DFT results

DFT (PBEsol) run on Zn5SSe4 (space group I-4) finished: softest optical mode frequency at q = 0 (negative if unstable) = 76.62 cm⁻¹, lattice thermal conductivity at 300 K, averaged over x, y and z = 15.96 W m⁻¹ K⁻¹, κL (⊥ c, 300 K) = 16.04 W m⁻¹ K⁻¹, lattice thermal conductivity in the c direction at 300 K = 15.81 W m⁻¹ K⁻¹, directionally averaged lattice thermal conductivity at 300 K without isotope scattering = 16.53 W m⁻¹ K⁻¹
HSE06+D3(BJ) run on Bi2BaO4 (space group C2/m, No. 12) finished: calculated band gap = 3.67 eV
DFT (PBEsol) run on LaTeF (space group R-3m, No. 166) finished: average volume per atom = 27.6 Å³/atom
DFT (PBEsol) run on Sn3Pb3S4Se2 (space group P3m1, No. 156), uniaxial ε_[0001] = +2%, ε⊥ = 0 (remark: without LO-TO splitting) finished: maximum zone-center phonon frequency (no LO-TO splitting) = 226 cm⁻¹